Computed values

* Pd3Zn2Al2 (0001) (space group #166), slab thickness = 6.8 Å: optB86b-vdW (remark: doubtful) work function 4.27 eV
* Zr2Ge, (100) thin film, thickness ≈ 10 Å: AM05 work function 3.02 eV
* La5RuSe4 (100) (space group #87), slab thickness = 9.5 Å: r2SCAN work function 2.34 eV
* Hf2RuZn (110) (space group #123), slab thickness = 11.4 Å: HSE06 work function 4.35 eV